Formula, Space group, System, Theory, Remark, "Common logarithm of the equilibrium pair formation constant at 100 °C (pairs over the product of unbound solutes, each normalised per host atom, at infinite dilution)", "Common logarithm of the equilibrium pair formation constant at 400 °C (pairs over the product of unbound solutes, each normalised per host atom, at infinite dilution)"
molybdenum, "Im-3m, no. 229", "interstitial H-H pair, supercell with 108 lattice sites", RPBE on rescaled r²SCAN geometries, "not checked against measurements; only an order of magnitude, with no vibrational entropy", 0.3, 0.2